First-principles data

r2SCAN gives V at the Σ19 (116)[1-10] symmetric tilt grain boundary in bcc Mo (substituting for Mo 1.9 Å from the boundary plane, one solute atom per 0.61 nm²) (remark: this method missed its lab check) a solute segregation energy, referenced to a substitutional site in bulk Mo (negative values favour segregation) of 0.03 eV.
r2SCAN gives Hf at the coincidence interface of Mo(110) with N-terminated TiN(111) (substituting on the most compressed Mo site, one solute atom per 0.98 nm², matched at 14:13 surface cells, rotated by 0.8°, TiN strained by 0.2% and -2.7%) (remark: not checked against measurements; an idealized interface, with no sites tried inside the TiN) a solute segregation energy, referenced to a substitutional site in bulk Mo (negative values favour segregation) of -1.28 eV.